crystal; symmetry; system; theory; remark; result; observed
Si2CGe; I-42d; -1.5% biaxial strain in the (001) plane; GFN1-xTB (tight binding); -; volume 15.9 Å³/atom; -
orthorhombic Freon 13 (CClF3); Cmc21; 4 GPa; BLYP+D3(BJ); without LO-TO splitting; highest zone-center phonon 1083 cm-1; -
EuC2; I4/mmm; -; PBEsol+U+SOC; -; "density of states within about 0.2 eV of the Fermi level 0.615 states/eV per atom; largest spin moment on one atom 6.501 μB; largest orbital moment on one atom, in size 0.022 μB"; -
rhombohedral Al2BiLaO6; R3; under biaxial strain of +3% in the (0001) plane, other dimensions fixed; HSE06; -; calculated band gap 4.56 eV; -
Ga4AlN4As; R3m; -; HSE06; -; volume 13.1 Å³/atom; -
monoclinic hafnium(IV) oxide; -; 2 GPa; AM05; -; calculated band gap 4.08 eV; HfO2 (monoclinic, P21/c) at ambient pressure: band gap = 6.0 eV (approximate)
monoclinic Li2CaSiSTe3; Cm; -; r²SCAN; -; formation energy -1.07 eV/atom; -
orthorhombic silicon monotelluride (SiTe); Cmc21; -; optB88-vdW; -; lowest optical phonon at the zone centre (negative if imaginary) 55.97 cm⁻¹; -
tetragonal RhRuSrSi2; I-4m2; -; r²SCAN; -; "resistivity from phonons at 300 K (in the basal plane) 27.31 μΩ cm; resistivity from phonons at 300 K (along c) 16.03 μΩ cm; electron-phonon coupling constant λ 0.309; electrons' mean free path at 300 K 8.018 nm"; -
cubic TlPtTiLi; F-43m; -; PBEsol; -; calculated smallest direct gap 1.332 eV; -
orthorhombic NaSrBa2; Cmmm; same cell size and shape as Ba2SrCa; HSE06; -; density of states within about 0.2 eV of the Fermi level 1.067 states/eV per atom; -
monoclinic TiSiC2; Cm; -; HSE06; -; calculated smallest direct gap 2.053 eV; -
monoclinic FePO; P21/c; -; HSE06; -; magnetic moment 0.33 μB/atom; -
monoclinic Al6P3SbAs2; Cm; -; HSEsol; -; calculated band gap 1.69 eV; -
trigonal Lu2N; P-3m1; same cell size and shape as Y2N; WC; -; "density of states within about 0.2 eV of the Fermi level 0.954 states/eV per atom; mean Fermi velocity 2.917 10⁵ m/s"; -
tetragonal InTi2Hf; P4/mmm; -; PBEsol; -; bulk modulus 115 GPa; -